First-principles data

According to r²SCAN+rVV10, a top Al atom (originally bonded to 5 F) carrying 2 hfac (the surface has 2 F fewer) on α-AlF3(01-12), five-coordinated site (1.92 nm² supercell) (remark: a state may be metastable) has an atoms-in-molecules (AIM) Bader charge of Al of 2.66 e, a total Bader charge of the ligands of -1.77 e, an outward atomic displacement of Al of 0.30 Å, a minimum bond length of the Al atom to the surface of 1.76 Å and a number of remaining Al–surface bonds of 4.